Calculated properties

crystal & case & theory & remark & result \\
\hline
amorphous SiO2 on amorphous InGaZnO4 & O atom (bonded to 2 Ga at 1.84 Å and 1 In at 2.34 Å; 1.7 Å from the defect's centre; 3.9 Å into the amorphous InGaZnO4 from the interface) at a Ga vacancy with added H (charge -2; 2.9 Å into the amorphous InGaZnO4 from the interface) in a stack & HSE06 ΔSCF & atoms' shifts narrowly missed their lab check; one small model of the interface; includes a wider rearrangement of the stack & core-level O 1s binding-energy shift (relative to the same atom without the defect) -1.26 eV \\
amorphous Al2O3 on amorphous In3GaZn2O8 & O atom (bonded to 1 Ga at 1.81 Å, 1 Zn at 1.87 Å and 1 In at 2.15 Å; 4.9 Å from the defect's centre; 1.8 Å into the amorphous In3GaZn2O8 from the interface) at an O vacancy (charge 0; 0.1 Å into the amorphous In3GaZn2O8 from the interface) in a stack & PBEsol ΔSCF on HSE06 geometries & atoms' shifts narrowly missed their lab check; one small model of the interface; not converged with the cell's size & core-level O 1s binding-energy shift (relative to the same atom without the defect) -0.23 eV; initial-state part of the O 1s shift (relative to the same atom without the defect) -0.22 eV; final-state (screening) part of the O 1s shift (relative to the same atom without the defect) -0.01 eV \\